Simulation summary

With BLYP, we obtain for a Seᵢ× center in GeSb₂Se₄ [R-3m] (supercell size: 28 atoms) a density of electronic states g(E) within roughly 0.4 eV on either side of the Fermi level of 0.421 states/eV per atom.

With DFT-PBEsol, we obtain for a Zn_Cu center (site 2 of 3) in eta2-AlCu (10% Zn substitution) a density of electronic states g(E) within roughly 0.4 eV on either side of the Fermi level of 0.223 states/eV per atom.